DFT-HSE06 predicts that Be4MgSe4Te in Imm2 has a mean electron mass of 0.40 electron masses.

DFT-PBEsol gives GeCd2Zn3O6 in R3 a mean electron mass of 1.90 electron masses.